Computed values

We ran PBEsol on r²SCAN geometries on vacancy-assisted sodium migration in Ti (space group P63/mmc) (substitutional on the Ti site, paired with V_Ti) (remark: the same calculation in r2SCAN missed its lab check on differences between solutes; a structure wasn't relaxed in its final electronic state) and found that its Q with thermal equilibrium vacancies is 2.53 eV and its extrinsic diffusion activation energy (fixed vacancy concentration) is 0.32 eV.